Calculated properties

[MACE-MPA-0 (machine-learned potential)] LaYBi2 in R-3m: bulk modulus = 49 GPa
[PBEsol+SOC] FeGeN2 in P63/mmc: density of states within about 0.2 eV of the Fermi level = 0.442 states/eV per atom, largest spin moment on one atom = 1.546 μB, largest orbital moment on one atom, in size = 0.007 μB